DFT results

r²SCAN+rVV10 run on a free-standing (100) film of 6 cation layers cut from β (C2/m) Ga2O3, indexed on a 12.2 × 3.0 × 5.8 Å cell, 2×1 cell, with 2 HCl taken up on each face per 35 Å² cell (remark: not checked against measurements) finished: bulk-referenced out-of-plane strain between cation planes 1 and 2 (labeled from the surface, two-face average) = 0.3 %, bulk-referenced out-of-plane strain between cation planes 2 and 3 (labeled from the surface, two-face average) = 0.4 %, bulk-referenced out-of-plane strain between cation planes 3 and 4 (labeled from the surface, two-face average) = -0.2 %
r²SCAN on r²SCAN+rVV10 geometries run on PSG with a cation fraction P/(P + Si) of 1/9 (model Si32P4O74), one NH3 molecule, bottleneck of one cell, ring = 7 Si + 2 P + 9 O, d(bottleneck center–nearest atom) = 2.32 Å in the unperturbed host, guest–host d_min = 2.05 Å for H···O (remark: not checked against measurements; the glass is a bond-switching model) finished: permeation barrier (highest point on the lowest-barrier path through the glass, relative to the free gas) = 0.34 eV, diffusion barrier (highest point on the lowest-barrier path through the glass, relative to the lowest-energy site) = 1.01 eV
RPBE//rev-vdW-DF2 run on cyclo[C(CHC)CCCHCH]* → CCHCHC(C)CHC* on Ru(0001) (remark: not checked against measurements) finished: reaction energy with each species adsorbed separately = -0.79 eV
ωB97M-V/SMD//B3LYP-D4 run on aqueous reaction CH6O6Si4 (SMILES C[Si]12O[SiH]3O[SiH](O[SiH](O3)O1)O2) + H3PO4 → CH9O10PSi4 (SMILES C[Si]1(OP(=O)(O)O)O[SiH]2O[SiH](O)O[SiH](O2)O1), 1 M in pure H2O, no dissociation, no explicit solvent waters (remark: checked against only a few measurements) finished: free-energy change ΔG from reactants to products at 25 °C = -47.8 kJ/mol, electronic energy of reaction = -97.0 kJ/mol
DFT (r2SCAN) run on interstitial C at the coincidence interface of tetragonal MoSi2(110) with TiN(001), one solute atom per 1.06 nm², matched at 6:12 surface cells, rotated by 1.7°, TiN strained by 2.7% and -3.8% (remark: not checked against measurements; an idealized interface, with no sites tried inside the TiN) finished: E_seg^FS, interstitial solute from bulk MoSi2 to the MoSi2 fracture surface (negative = bound) = -4.33 eV
CCSD(T)//ωB97X-D3(BJ) run on F⁺ fragment ion production via e⁻ + SnHF2 → SnHF + F⁺ + 2e⁻ in the gas phase (remark: not checked against measurements) finished: thermodynamic threshold (T = 0 K) = 20.81 eV
ωB97M-V//ωB97X-D3(BJ) run on Rh–H bond in gas-phase RhH (remark: not checked against measurements; a ground state's spin is unsure; an atom's spin-orbit lowering may be too small) finished: bond strength (BDE, 0 K) = 2.99 eV
one-shot HSE06 on r²SCAN+rVV10 orbitals and geometries run on unsupported 6-cation-layer HfO2 (001) slab cleaved from the monoclinic P21/c phase, 2×1 cell, bare, doped with 1 La for Hf and 1 interstitial H per 53 Å² cell, dopants in the second cation layer (remark: not checked against measurements; includes a lasting rearrangement of the host; includes a move of the H to the surface; the k-mesh can miss a band edge) finished: E_vac − E_VBM at the surface closest to the dopants = 7.96 eV, ionisation energy of the far face = 8.18 eV, electron affinity of the surface near the dopants = 2.57 eV, electron affinity (EA) at the face farther from the dopants = 2.79 eV, calculated band gap (counting any surface states) = 5.4 eV
DFT (LDA) run on perovskite CaTiO3 with 1 Ca replaced by La and 1 O by N in a supercell of 8 formula units, most stable configuration found, fully relaxed, P1 symmetry, pseudocubic a ≤ b ≤ c, clamped single-domain values at 0 K (remark: the same calculation in r2SCAN+rVV10 missed its lab check; functionals disagree on how polar it is; the cell is polar, so this may be a frozen ferroelectric's response; r2SCAN+rVV10 overestimates undoped CaTiO3's permittivity) finished: effective dielectric constant along the c axis over a ±1 MV/cm field range = 130, induced polarization at 1 MV/cm in the stiffer direction along the c axis = 10.96 μC/cm², dielectric energy density at 1 MV/cm along the stiffer of the ±c directions = 4.67 J/cm³, polarization change ΔP from 0 to 1 MV/cm along the softer of the ±c directions = 11.84 μC/cm², Wst at 1 MV/cm (field along the softer of ±c) = 4.73 J/cm³
HSE06 on r²SCAN geometries run on amorphous indium gallium zinc oxide with an atomic ratio of In:Ga:Zn = 1:1:4, O atom (bonded to 1 Ga and 2 Zn; 3.46 Å from the defect) at an O vacancy holding one H (charge -1; as H on metal; the missing O was bonded to 1 In and 3 Zn; nearest metals Zn at 1.6 Å, Zn at 1.8 Å, In at 2.0 Å, Zn at 2.1 Å and Zn at 3.5 Å) (remark: such values missed their lab check; a learned potential made the glass; it may ionize in a larger cell; metals trap two of the electrons, and in HSE06 such forms are almost never as stable as charge +1) finished: ¹⁷O NMR quadrupolar coupling parameter C_Q = 5.19 MHz
LAK on r²SCAN geometries run on InGaZnO4 (amorphous, quench rate = 3 K/ps), O atom (neighbours Ga at 1.82 Å (which has 3 O), Zn at 1.89 Å (4 O), In at 2.18 Å (6 O); 3.0 Å from the defect) at an O vacancy holding one H (charge 0; as H on metal; the missing O was bonded to 1 In, 1 Ga and 2 Zn; nearest metals Ga at 1.8 Å, Zn at 2.1 Å, In at 2.4 Å, Zn at 2.5 Å and Ga at 3.5 Å) (remark: not checked against measurements; a learned potential made the glass; it may ionize in a larger cell; this form is never the stable one in HSE06) finished: isotropic ¹⁷O hyperfine constant a_iso = -48.0 MHz, smallest-magnitude ¹⁷O A-tensor principal component = -35.9 MHz, principal value of A(¹⁷O) with the second-largest magnitude = -36.2 MHz, principal value of A(¹⁷O) with the largest magnitude = -72.0 MHz
r²SCAN+rVV10 run on MoO2Cl2 adsorbate on the clean (111) surface of rhodium, 1.01 intact molecules per nm² (remark: this method missed its lab check; at best metastable, as a reacted form is lower in r2SCAN+rVV10) finished: adsorption energy (negative if bound) = -2.33 eV
RPBE//rev-vdW-DF2 run on reaction COH* → OH* + C* on Sc/Si-terminated ScSi(010) (axes c < a < b) (remark: not checked against measurements; the program warned about an electronic state) finished: reaction energy with each species adsorbed separately = -1.62 eV
optB88-vdW//rev-vdW-DF2 run on reaction 51/13 Al3Ta(s) + Ta(N(CH3)2)5(g) → 22/13 Al4C3(s) + 5 AlN(s) + 64/13 TaC(s) + 15 H2(g) (remark: this method missed its lab check, putting depositions too far uphill) finished: electronic energy change of the reaction, ΔE = -15.45 eV, Gibbs free energy of reaction at 200 °C and 1 bar partial pressure of each gas = -26.16 eV, Gibbs free energy of reaction at 300 °C and 1 bar partial pressure of each gas = -27.67 eV, Gibbs free energy of reaction at 400 °C and 1 bar partial pressure of each gas = -29.23 eV
HSE06 (partly with r²SCAN force constants) + T-matrix and Boltzmann transport run on zinc-blende InP (F-43m), Y on In's site, neutral, 1e20 defects/cm³, 300 K, relaxation-time approximation (remark: the same calculation in r2SCAN missed its lab check) finished: vibrational frequency below which modes carry 50% of the phonon heat flux = 1.4 THz, phonon mean-free-path threshold below which 50% of heat conduction occurs = 250 nm
DFT (r2SCAN) run on amorphous oxide of In and Ga in the atomic ratio 1:2, Ga atom (bonded to 4 O; to 5 O without the defect; 2.21 Å from the defect) at an O vacancy holding one H (charge +1; as H on metal; the missing O was bonded to 2 In and 2 Ga; nearest metals Ga at 1.8 Å, Ga at 2.2 Å, In at 2.3 Å, In at 2.7 Å and Ga at 3.5 Å) (remark: not checked against measurements; a learned potential made the glass; includes a lasting rearrangement of the glass; without the cell's charged background, about 0.2 eV higher per unit of positive charge; with the core hole its sign may differ) finished: initial-state Ga 1s core-level binding energy shift relative to the Ga average in the defect-free film = -0.29 eV, initial-state Ga 1s core-level binding energy shift relative to the same atom in the defect-free structure = -0.05 eV
r²SCAN with half a core hole run on amorphous indium gallium zinc oxide with an atomic ratio of In:Ga:Zn = 5:1:6, O atom (neighbours Zn at 1.93 Å (which has 4 O), In at 2.08 Å (5 O), In at 2.19 Å (6 O)), defect-free quenched configuration #3, spectral broadening 1 eV, measured ZnO peak used as the energy calibration standard (remark: not checked against measurements; a learned potential made the glass) finished: cross section at the 1st of 3 maxima in the O K-edge NEXAFS spectrum = 0.77 Mb, maximum cross-section σ_max of O K-edge absorption peak 2 of 3 = 0.93 Mb, O K-edge XANES intensity at the top of peak 3 of 3 (as a cross section) = 0.50 Mb
r²SCAN+rVV10 run on 4-layer stack of GaSe in AbbA BccB AbbA BccB stacking, bottom-up stacking notation, uppercase anions (remark: not checked against measurements) finished: interlayer binding energy per unit area per interface = 15.01 meV/Å², electrostatic potential step Δφ across the slab (vacuum above minus below) = -16.9 mV, out-of-plane polarization P_2D (positive upward) = -0.150 pC/m
HSE06//r²SCAN+rVV10 run on rearranged configuration of F-bearing a-HfO2 after HF adsorption at 3.3 molecules/nm², removal of one surface atom as HfF4(g), in-plane supercell area: 1.20 nm2 (remark: not checked against measurements; a rebuilt layer, which a real surface needn't reach; an upper bound; one patch of a glass that a learned potential made) finished: minimum removal energy over the sites sampled, any ligands coming from the surface = 3.28 eV
harmonic transition-state theory on rev-vdW-DF2 run on dissociation of SiHCl3* into SiCl3* and H* on Si-terminated hexagonal MoSi2(10-11) (remark: this method missed its lab check on barriers; DFT didn't follow the whole path) finished: decadic logarithm of the forward rate coefficient in s⁻¹ at 200 °C = 9.0, decadic logarithm of the forward rate coefficient in s⁻¹ at 300 °C = 9.5, decadic logarithm of the forward rate coefficient in s⁻¹ at 400 °C = 9.9, log10 of the site-normalized backward rate constant in s⁻¹ at unit coverages, 300 °C = 4.0, log10 of the probability of reaction per surface impingement from the gas at 300 °C = -3.2
harmonic transition-state theory on r²SCAN+rVV10//rev-vdW-DF2 run on the reaction cyclo[CH2CH2CH2CH2CH2]* → cyclo[CH2CH2CH2CH2CH]* + H* on Ru/Si-terminated CsCl-type RuSi(110) (remark: the same calculation in rev-vdW-DF2 missed its lab check on barriers) finished: decadic logarithm of the forward rate coefficient in s⁻¹ at 200 °C = 1.8, decadic logarithm of the forward rate coefficient in s⁻¹ at 300 °C = 3.7, decadic logarithm of the forward rate coefficient in s⁻¹ at 400 °C = 5.0, log10 of the site-normalized backward rate constant in s⁻¹ at unit coverages, 300 °C = 9.0, log10 of the probability of reaction per surface impingement from the gas at 300 °C = -7.0
r²SCAN with HSE06 band edges run on cubic boron monophosphide, Ni in an interstitial position (Ni_i) (remark: a lower state may be missing; a further charge may be stable) finished: stable dopant charge state q (the only one) = 0.00 e
r²SCAN on r²SCAN+rVV10 geometries run on α-cristobalite SiO2(101) with 4.9 single silanols per nm², O atom (in a molecule with no bond to the surface; bonded to C; accepting 2 H bonds from O) of intact adsorbed tBuCOOH, coverage 0.61 per nm² finished: atoms-in-molecules (AIM) charge on O in the ground state = -1.25 e, Q_Bader of O (final state, incl. core-hole charge) = -0.71 e, Bader electrons gained by the adsorbate upon core-hole creation (overestimates the charge transfer) = 0.10
rev-vdW-DF2 run on bare AlN(10-10), band of the Mo-N stretch of N bonded to two Al and Mo (one mode per cell) at the reacting site after the step MoO2Cl2 → MoO2Cl* + Cl*, slab model with a cell area of 0.9 nm² (remark: not checked against measurements; the product may have lower forms) finished: IR intensity per cell with the field normal to the surface = 150 km/mol